DFT results

SnNi$_4$SiO$_8$ (space group F$\bar{4}$3m, No. 216) (at 2 GPa) was studied in HSE06 hybrid DFT, where its lowest zone-center optical phonon frequency (negative if imaginary) equals 152.9 cm⁻¹.

AgNaS (space group F$\bar{4}$3m, No. 216) was studied in DFT (PBEsol), where its Hill shear modulus equals 20.50 GPa, its modulus of elasticity (Hill average) equals 54.15 GPa, its C$_{11}$ equals 80.69 GPa, its C$_{12}$ equals 35.19 GPa and its C$_{44}$ equals 19.12 GPa.